First-principles data

Task: estimate the r2SCAN on r2SCAN+rVV10 geometries result for a free-standing (111) film of 3 cation layers cut from polar orthorhombic (Pca21) ZrO2 (polar axis c, with 1 × (OH⁻ added on the positive face and H⁺ added on the negative face) per 46 Å² cell) (remark: not checked against measurements).
Answer: surface energy per unit area (mean of both faces, relative to the crystal and free H2O at 0 K) 0.97 J m-2, E − E_ref (ref.: bulk monoclinic P21/c with isolated H2O at 0 K) 510.7 meV per cation, E_rel of the parent crystal (reference: bulk monoclinic P21/c) 50.0 meV per cation and total-energy change per pair of compensating surface charges, relative to the bare film, with H2O consumed (negative if favored) -1.853 eV

Q: What does HSE06 on r2SCAN+rVV10 geometries give for wz-GaN:Zn,Si with 12.5% Zn and 12.5% Si as percentages of all cation sites (stress-free, one quasi-random Ga36Zn6Si6N48 cell, uniform polarization reversal through the layered hexagonal structure) (remark: not checked against measurements)?
A: The ferroelectric switching barrier is 465.3 meV per formula unit.

Task: estimate the harmonic transition-state theory on RPBE//rev-vdW-DF2 result for the reaction Ta(N(CH3)2)2(NH3)* → Ta(N(CH3)2)2(NH2)* + H* on N-terminated ε-TaN(10-11).
Answer: log10(k1/s⁻¹), forward step, T = 200 °C 6.2, log10(k1/s⁻¹), forward step, T = 300 °C 7.3, log10(k1/s⁻¹), forward step, T = 400 °C 8.1 and log10 of the site-normalized backward rate constant in s⁻¹ at unit coverages, 300 °C -7.5

Task: estimate the rev-vdW-DF2//r2SCAN+rVV10 result for MoO2Cl2 adsorbed on a full inhibitor layer of butanethiol (bound by BuSH → C4H9S* + ½ H2; 5.4 per nm²), less one molecule per cell, on Pt (111), bare (1.67 nm² cell) (remark: not checked against measurements; it binds more strongly between the inhibitors; the adsorbed precursor is ionized, so this holds only at about one per cell).
Answer: molecular adsorption energy (negative if bound) -0.95 eV

Q: What does CCSD(T)//ωB97X-D3(BJ) give for dissociative electron attachment to gas-phase SiF(OH)2 producing SiF(OH)⁻ and OH (remark: not checked against measurements)?
A: The 0 K thermochemical threshold energy is 3.47 eV.

Q: What does PBE0-D3(BJ)//ωB97X-D3(BJ) give for the gas-phase dissociation AlMe(OSiH3) → AlMe + SiH3O (remark: not checked against measurements)?
A: The bond cleavage energy at 0 K is 4.22 eV.

Q: What does r2SCAN+rVV10 give for the reaction O(surface) + Br2(g) → 2 Br(surface) + 1/2 O2(g) on (-111) surface of monoclinic HfO2, bare at first, after ligand exchange of 5.3 O per nm² at a ratio of 2 Br per O (1.31 nm² cell) (remark: not checked against measurements; a rebuilt layer, which a real surface needn't reach)?
A: The mean reaction energy between zero coverage and this coverage is 0.47 eV.

Task: estimate the transition-state theory on r2SCAN-D4//PBE0-D3(BJ) result for the gas-phase reaction Sc(OEt)3 + H2O → Sc(OH)(OEt)2 + EtOH (remark: not checked against measurements; the saddle lies below the separated products; the reactants first form a complex; the barrier from the reactants' complex may be much higher; at the collision or kT/h limit).
Answer: log10 of the reaction frequency per molecule (s⁻¹) in 100 Pa of co-reactant at 400 °C 6.9

Task: estimate the LAK on r2SCAN geometries result for an O atom (of a hydroxyl; neighbours Zn at 2.01 Å (which has 4 O), In at 2.28 Å (6 O), In at 2.30 Å (5 O); H at 0.987 Å; 0.99 Å from the defect) at interstitial H (charge +1; as a hydroxyl; nearest metals Zn at 2.4 Å, In at 2.6 Å, In at 2.7 Å, Zn at 2.9 Å and Zn at 3.0 Å) in a-InGaZnO4 cooled at a rate of 3 × 10¹² K/s (remark: such values missed their lab check; a learned potential made the glass).
Answer: ¹⁷O quadrupole coupling C_Q (eQV_zz/h) -5.37 MHz and EFG tensor asymmetry 0.25

Q: What does r2SCAN on HSE06 geometries give for a titanium interstitial in 4H-SiC (4H polytype, charge 0, spin 1, about Cs symmetry, nucleus: Ti with 6 C at 2.13 to 2.36 Å and 6 Si at 2.20 to 2.46 Å, part of the defect and with the most spin) (remark: not checked against measurements; the ground state is unsure)?
A: The quadrupole coupling constant eQV_zz/h for titanium-47 is 15.1 MHz.

Q: What does PBEsol give for CaCu5-type LaCu5 (r2SCAN structure)?
A: The resistivity–mean free path product for transport along a, constant-λ approximation is 13.5 ×10⁻¹⁶ Ω m², the ρλ along the c axis at constant λ is 6.75 ×10⁻¹⁶ Ω m² and the ρλ product (constant mean free path, from the direction-averaged conductivity) is 10.1 ×10⁻¹⁶ Ω m².

Task: estimate the ωB97M-V//ωB97X-D3(BJ) result for the gas-phase dissociation MoO2Cl2(OMe2)⁻ (in loosely held pieces) → MoO2Cl(OMe2)⁻ (as loosely held pieces) + Cl (remark: not checked against measurements; a ground state's spin is unsure).
Answer: fragmentation energy at 0 K 4.32 eV